compound	symmetry	system	theory	remark	dissolution energy of Al, referenced to bulk Al [eV]
Ta5N6	P63/mcm	interstitial Al	DFT-r2SCAN	not checked against measurements; the ideal crystal is unstable in this method	0.84